[r2SCAN+rVV10] initially clean (100) surface of TiN after 5.6 N per nm² have each been replaced by 3 Cl, removal of one surface atom as TiCl4(g), 0.71 nm^2 surface supercell (remark: not checked against measurements; a rebuilt layer, which a real surface needn't reach; an upper bound): removal energy (at the easiest site found, with any ligands taken from the surface) = 2.65 eV
[RPBE//r2SCAN+rVV10] hydroxylated anatase TiO2(001), with 4.7 terminal OH per nm², after replacing 4.7 OH per nm² by Br, removal of one surface atom as TiBr4(g), 1.28 nm² cell (remark: not checked against measurements; an upper bound): removal energy (at the easiest site found, with any ligands taken from the surface) = 3.16 eV
[r2SCAN+rVV10] GaN(0001) (initially 0.75 ML OH + 0.25 ML H2O filling the Ga top sites) with 8.6 F atoms per nm² in place of OH, removal of one surface atom as GaF3(g), 1.05 nm^2 surface supercell (remark: not checked against measurements; an upper bound; the polar slab has an unscreened field; the starting surface has a lower form): removal energy (at the easiest site found, with any ligands taken from the surface) = 6.41 eV
[RPBE//r2SCAN+rVV10] initially bare InP(110), after adsorbing 4.1 HF per nm², removal of one surface atom as InF(g), 1.47 nm² cell (remark: not checked against measurements; a rebuilt layer, which a real surface needn't reach; an upper bound): removal energy (at the easiest site found, with any ligands taken from the surface) = 1.77 eV
[RPBE//r2SCAN+rVV10] H-terminated Si(111) (one H per top Si atom) with 5.2 H per nm² replaced by Br, removal of one surface atom as SiBr2(g), 1.15 nm^2 surface supercell (remark: not checked against measurements; an upper bound): removal energy (at the easiest site found, with any ligands taken from the surface) = 4.27 eV
[r2SCAN+rVV10] Si0.5Ge0.5(100)-(2×1), each dimer atom carrying one H, after 2.4 HCl per nm² have adsorbed, removal of one surface atom as SiCl3(g), 1.23 nm^2 surface supercell (remark: not checked against measurements; a rebuilt layer, which a real surface needn't reach; an upper bound; one random arrangement of the alloy): removal energy (at the easiest site found, with any ligands taken from the surface) = 3.02 eV
[r2SCAN+rVV10] initially bare amorphous HfO2, after adsorbing 2.5 HF per nm², removal of one surface atom as H2O(g), 1.20 nm² cell (remark: not checked against measurements; a rebuilt layer, which a real surface needn't reach; an upper bound; one patch of a glass that a learned potential made): removal energy (at the easiest site found, with any ligands taken from the surface) = 2.36 eV
[r2SCAN+rVV10] platinum (110) surface, bare before adsorption, with 6.9 × 10¹⁴ Cl atoms/cm² adsorbed, removal of one surface atom as PtCl2(g), 0.87 nm^2 surface supercell (remark: not checked against measurements; an upper bound; its electronic state is in doubt): removal energy (at the easiest site found, with any ligands taken from the surface) = 4.11 eV
[r2SCAN+rVV10] Cl/Ge(100), coverage 4.7 Cl nm⁻², adsorbed on the clean p(2×2) buckled-dimer reconstruction, removal of one surface atom as GeCl(g), 1.28 nm^2 surface supercell (remark: not checked against measurements; an upper bound): removal energy (at the easiest site found, with any ligands taken from the surface) = 4.67 eV
[r2SCAN+rVV10] initially bare a-InGaZnO4 after replacement of 3.4 O/nm² with Br (2 Br per O replaced), removal of one surface atom as InBr3(g), 1.16 nm^2 surface supercell (remark: not checked against measurements; a rebuilt layer, which a real surface needn't reach; an upper bound; one patch of a glass that a learned potential made): removal energy (at the easiest site found, with any ligands taken from the surface) = 4.15 eV
[rev-vdW-DF2//r2SCAN+rVV10] initially bare Al(111), after adsorbing 10.9 I per nm², removal of one surface atom as AlI(g), 0.83 nm² cell (remark: not checked against measurements; a rebuilt layer, which a real surface needn't reach; an upper bound): removal energy (at the easiest site found, with any ligands taken from the surface) = 1.34 eV
[rev-vdW-DF2//r2SCAN+rVV10] rearranged, fluorinated (-111) surface of monoclinic ZrO2 with fluorine on it, after exchange of 0.8 oxygen atoms per square nanometer for 2 F each, removal of one surface atom as ZrF4(g), 1.33 nm^2 surface supercell (remark: not checked against measurements; a rebuilt layer, which a real surface needn't reach; an upper bound): removal energy (at the easiest site found, with any ligands taken from the surface) = 2.16 eV
[rev-vdW-DF2//r2SCAN+rVV10] initially bare RuAl(110), after adsorbing 4.0 O per nm², removal of one surface atom as Ru(g), 1.00 nm² cell (remark: not checked against measurements; an upper bound; r2SCAN+rVV10's magnetism here may be an artefact; this coverage is unstable against its neighbours, or a lower structure was missed): removal energy (at the easiest site found, with any ligands taken from the surface) = 7.32 eV
[RPBE//r2SCAN+rVV10] iridium (111) surface, bare before adsorption, with 11.8 × 10¹⁴ I atoms/cm² adsorbed, removal of one surface atom as IrI3(g), 0.76 nm^2 surface supercell (remark: not checked against measurements; a rebuilt layer, which a real surface needn't reach; an upper bound): removal energy (at the easiest site found, with any ligands taken from the surface) = 1.49 eV
[r2SCAN+rVV10] F-containing a-Al2O3 with 5.4 HF/nm² adsorbed (rearranged structure), removal of one surface atom as H2O(g), 1.11 nm^2 surface supercell (remark: not checked against measurements; a rebuilt layer, which a real surface needn't reach; an upper bound; one patch of a glass that a learned potential made): removal energy (at the easiest site found, with any ligands taken from the surface) = 1.04 eV
[rev-vdW-DF2//r2SCAN+rVV10] copper (100) surface, bare before adsorption, with 3.9 × 10¹⁴ N atoms/cm² adsorbed, removal of one surface atom as Cu(g), 1.01 nm^2 surface supercell (remark: not checked against measurements; an upper bound): removal energy (at the easiest site found, with any ligands taken from the surface) = 4.19 eV